First-principles data

Crystal & Space group & Case & Theory & Remark & Result \\
\hline
BaAu$_2$SiSe$_4$ & I222 & Vac$_{Se}$[0], 32-atom supercell, referenced to the pure elements & r2SCAN & - & E$_f$ 1.52 eV \\
CaGa$_4$ & C2/m & (0 1 0) surface, thickness t = 6.1 Å & PET-OMat-S (machine-learned potential) & doubtful & specific surface energy 0.69 J m-2 \\
BaNi$_3$ & P6$_3$/mmc & (10$\bar{1}$0) surface, thickness t = 10.6 Å & HSE06 & doubtful: it includes the strain energy of another functional's geometry & specific surface energy 1.30 J m-2 \\
AgRh$_3$Ni$_3$Pt$_2$ & Cm & - & vdW-DF-cx & doubtful: it includes the strain energy of another functional's geometry & ΔH$_f$ 0.10 eV/atom \\